the reaction MoO(N(CH3)2)* → Mo(N(CH3)2)* + O* on Mo(110) by harmonic transition-state theory on r2SCAN+rVV10//rev-vdW-DF2 (remark: the same calculation in rev-vdW-DF2 missed its lab check on barriers; no saddle, as the path falls straight to the products) -> log₁₀ of the forward rate constant kf (s⁻¹) at 200 °C 8.3, log₁₀ of the forward rate constant kf (s⁻¹) at 300 °C 9.0, log₁₀ of the forward rate constant kf (s⁻¹) at 400 °C 9.6, log10(k_rev/s⁻¹) at 300 °C, per site at unit coverages 9.4
the reaction AlH(CH3)2F* → AlH(CH3)F* + CH3* on Al-terminated RuAl(100) by harmonic transition-state theory on RPBE//rev-vdW-DF2 (remark: an earlier saddle may be higher) -> log₁₀ of the forward rate constant kf (s⁻¹) at 200 °C 7.2, log₁₀ of the forward rate constant kf (s⁻¹) at 300 °C 8.2, log₁₀ of the forward rate constant kf (s⁻¹) at 400 °C 8.8, log10(k_rev/s⁻¹) at 300 °C, per site at unit coverages 5.4
reaction CuCl* + Zn* → ZnCl* + Cu* on Cu(111) by harmonic transition-state theory on optB88-vdW//rev-vdW-DF2 (remark: the same calculation in rev-vdW-DF2 missed its lab check on barriers; the saddle is only one stage's, and another may be higher; a lower minimum lies just before the saddle; DFT didn't follow the whole path) -> log10 of the forward reaction rate per site in s⁻¹ at unit coverages and 200 °C 13.0, log10 of the forward reaction rate per site in s⁻¹ at unit coverages and 300 °C 13.0, log10 of the forward reaction rate per site in s⁻¹ at unit coverages and 400 °C 12.9
cyclo[CCHCHCHCHCH]* → cyclo[CCCHCHCHCH]* + H* on Si-terminated tetragonal WSi2(112) by harmonic transition-state theory on RPBE//rev-vdW-DF2 -> log₁₀ of the forward rate constant kf (s⁻¹) at 200 °C -6.7, log₁₀ of the forward rate constant kf (s⁻¹) at 300 °C -3.3, log₁₀ of the forward rate constant kf (s⁻¹) at 400 °C -1.0, log10(k_rev/s⁻¹) at 300 °C, per site at unit coverages -0.1